Computed values

hybrid DFT (HSE06) run on La2Pd4P3 in I-4m2 (remark: doubtful: it includes the strain energy of another functional's geometry) finished: formation energy = -1.30 eV/atom
DFT-PBEsol run on double perovskite Sr2CeIrO6(010) slab, 5.8 Å thin film finished: electron affinity = 3.93 eV
hybrid DFT (HSE06) run on orthorhombic IrPTe(001) slab in Pbca, no. 61, 6.1 Å thin film finished: mean distance to the nearest neighbour = 2.366 Å, distance between the film's outermost nuclei = 4.460 Å, shortest distance between two atoms = 2.283 Å
DFT (r2SCAN) run on trirutile-type MgBi2O6, Ta_Bi defect, 1 out of 8 finished: substitution energy = -7.57 eV
r2SCAN+D3(BJ)-ATM run on tetragonal RbLiZnSe2 in I-4m2, no. 119, Zn_Li^{×} defect, 25-atom supercell, elemental reference states finished: formation energy = 3.24 eV
HSE12s run on Ti2VO6 in Pnnm, (100) surface, 7.0 Å film (remark: doubtful: this k-mesh is coarse for a metal) finished: ionization energy = 7.97 eV
r2SCAN+rVV10 run on TiCoNiZn in F-43m, (110) surface, 4.1 Å film finished: work function = 4.35 eV
DFT (r2SCAN) run on KIrSe2 in R-3m, (11-20) surface, 9.7 Å film finished: electron affinity = 3.22 eV
DFT (r2SCAN) run on MoFe2Co2 in P-1 finished: lattice constant a = 2.883 Å, lattice constant b = 4.810 Å, lattice constant c = 4.849 Å, density = 8.823 g/cm³, mean distance to the nearest neighbour = 2.473 Å, mean distance from Fe to its 14 nearest neighbours = 2.680 Å
vdW-DF-cx run on rhombohedral Ge2SeTe in R3m, no. 160 (remark: doubtful: it includes the strain energy of another functional's geometry) finished: formation energy = -0.16 eV/atom
r2SCAN+D3(BJ) run on KZn2BO3Br2 in R32, S substituting for O, 1 in 12 (remark: doubtful: it includes the strain energy of another functional's geometry) finished: substitution energy = 2.82 eV
r2SCAN+SOC run on orthorhombic NbRhPt3(001) slab in Cmcm, no. 63, 3.9 Å thin film finished: work function = 5.12 eV
WC run on orthorhombic LaTaO4 in Cmc21, no. 36 finished: theoretical widest gap near the Fermi level = 3.285 eV, theoretical gap between filled and empty levels = 3.285 eV
hybrid DFT (HSE06) run on MnV5B8 in C2 (remark: doubtful) finished: formation energy = -0.80 eV/atom
hybrid DFT (HSE06) run on monoclinic KLaTi2O6 in C2/m, no. 12, F_O defect (4-fold site), 1 out of 18 finished: theoretical widest gap near the Fermi level = 3.428 eV, theoretical gap between filled and empty levels = 1.865 eV, net spin moment of the cell = 1 μB, largest spin moment on one atom = 0.629 μB
TM run on cubic WMo(111) slab in Fd-3m, no. 227, 10.9 Å thin film (remark: doubtful: it includes the strain energy of another functional's geometry) finished: surface energy = 4.02 J/m2